Calculated properties

orthorhombic nickel germanide(010), 7.0 Å slab
functional: PBE
mean nearest-neighbor separation: 2.345 angstrom
film thickness t from the outermost nuclear positions: 5.228 angstrom
smallest interatomic separation: 2.331 angstrom

monoclinic HfS<sub>8</sub>Sn<sub>2</sub>Ta (P2/m, no. 10), nanosheet, layer number N = 1
functional: PBE+D3(BJ)
mean nearest-neighbor separation: 2.515 angstrom
thickness d from the bottommost to the topmost atom: 3.048 angstrom
unit-cell parameter a: 3.565 angstrom
cell length b: 12.85 angstrom